First-principles data

compound; case; theory; remark; result
Tl-doped Si (Fd-3m, 7.7×10²⁰ cm⁻³, 1.56 at.% substitutional Tl); periodic dopants in charge state q = 0, undoped lattice parameters from r2SCAN, w/o SOC; TASK on r2SCAN geometries; not checked against measurements; "Fermi level below the valence band edge 0.257 eV; Fermi level below the conduction band edge 1.082 eV"
bulk SiGe (F-43m) in which 3.12% of the germanium sites are occupied by boron (impurity density 7.3×10²⁰ cm⁻³); chemically ordered alloy, periodic neutral impurities, r2SCAN lattice of the undoped host, spin-orbit coupling neglected; TASK on r2SCAN geometries; not checked against measurements; Fermi level below the valence band edge (undoped host with as many holes in jellium) 0.329 eV
phosphorus-doped 2H-MoSe2 (P63/mmc) at a doping level of 5.0×10²⁰ atoms/cm³ (1.56% Se-site substitution); bulk layered compound, periodic impurities in the neutral charge state, lattice vectors from r2SCAN+rVV10 before doping, SOC off; r2SCAN on r2SCAN+rVV10 geometries; "not checked against measurements; the sampled k-points may miss some valleys"; Fermi level below the valence band edge (undoped host with as many holes in jellium) 0.239 eV
heavily zinc-doped GaN (P63mc, 6.25% of the gallium replaced, 2.7×10²¹ dopant atoms/cm³); periodic dopants in charge state q = 0, undoped lattice parameters from r2SCAN, w/o SOC; TASK on r2SCAN geometries; not checked against measurements; "Fermi level below the valence band edge (undoped host with as many holes in rigid bands) 0.276 eV; density of states at the Fermi level (undoped host with as many holes in rigid bands) 1.5e+22 per eV per cm³"
F-43m InP with [Ge_P] = 1.2×10²¹ cm⁻³ (6.25% of P sites); periodic doping, neutral charge state, lattice vectors held at pristine r2SCAN+rVV10 values, SOC off; LAK on r2SCAN geometries; not checked against measurements; Fermi level below the valence band edge (undoped host with as many holes in jellium) 0.256 eV
Cd-substituted GaN (P63mc, Ga-site dopant fraction 2.08%, dopant density 9.2×10²⁰ cm⁻³); periodic dopants in charge state q = 0, undoped lattice parameters from r2SCAN, w/o SOC; TASK on r2SCAN geometries; not checked against measurements; Fermi level below the valence band edge (undoped host with as many holes in jellium) 0.136 eV
4H polytype of SiC (P6₃mc) with boron substituted for 2.78% of its silicon atoms (1.3×10²¹ dopants per cm³); charge-neutral periodic doping, hexagonal site bonded to 4 carbon atoms, cell fixed to the undoped r2SCAN lattice, dopant site symmetry 3m, no spin-orbit interaction; HSE06 on r2SCAN geometries; "not checked against measurements; another form is close in energy, and other methods may prefer it"; "Fermi level below the valence band edge 0.218 eV; Fermi level below the conduction band edge 3.233 eV"